Computed values

Q: What does hybrid DFT (HSE06) give for an As-on-F substitution in alpha-AlF3 (R-3c, no. 167) (remark: the host's gap may be too narrow)?
A: The transition level above valence band (+2/+1) is 4.54 eV, the transition level below conduction band (+2/+1) is 6.00 eV, the transition level above valence band (+1/0) is 5.38 eV, the transition level below conduction band (+1/0) is 5.16 eV, the transition level above valence band (0/-1) is 7.44 eV and the transition level below conduction band (0/-1) is 3.10 eV.

Task: estimate the r2SCAN with HSE06 band edges result for a La-on-C substitution in 3C-SiC (F-43m, no. 216) (remark: not converged with the cell's size; less sure for a partly filled d or f shell; an unsure finite-size correction; a charge may not be stable; this method missed its lab check).
Answer: transition level above valence band (+2/+1) 1.86 eV and transition level below conduction band (+2/+1) 0.37 eV

Q: What does dielectric-dependent range-separated hybrid r2SCAN give for Cl on an outer site of N in free-standing monolayer MoSi2N4 (remark: no stable state was found at the charge between them; an unsure charge correction; such values missed their lab check)?
A: The transition level above valence band (+2/0) is 0.11 eV, the transition level below conduction band (+2/0) is 2.74 eV and the transition level relative to the vacuum level (+2/0) is -5.92 eV.

Task: estimate the hybrid DFT (HSE06) result for an adatom of Sb on free-standing monolayer 2H-MoTe2 (remark: the defect holds the carrier little better than the perfect sheet does; a charge is only barely stable; such values missed their lab check).
Answer: transition level above valence band (0/-1) 1.47 eV, transition level below conduction band (0/-1) 0.10 eV and transition level relative to the vacuum level (0/-1) -3.74 eV

Q: What does DD-r2SCAN give for Pd on Zn's site in wurtzite ZnO (P63mc) (net spin 3 μB at charge +1 and 2 μB at charge 0)?
A: The transition level above valence band (+1/0) is 1.49 eV and the transition level below conduction band (+1/0) is 1.86 eV.

Task: estimate the HSE06 on r2SCAN geometries result for a single Mg impurity in carbon-doped silicon oxide (SiCOH) with 25% CH2 bridging (averaged over the lowest-energy site in each cell) (remark: not checked against measurements; the glass is a bond-switching model).
Answer: transition level above valence band (+2/0) 3.17 eV

Task: estimate the rev-vdW-DF2 result for Zn-for-W substitution in a freestanding 2H-phase WS2 monolayer (remark: such values missed their lab check).
Answer: transition level above valence band (-1/-2) 2.08 eV, transition level below conduction band (-1/-2) -0.22 eV and transition level relative to the vacuum level (-1/-2) -3.85 eV

Q: What does hybrid DFT (HSE06) give for a F-on-O substitution in paratellurite (TeO2) (remark: the host's gap may be too narrow; this method missed its lab check)?
A: The transition level above valence band (+1/-1) is 2.82 eV and the transition level below conduction band (+1/-1) is 1.39 eV.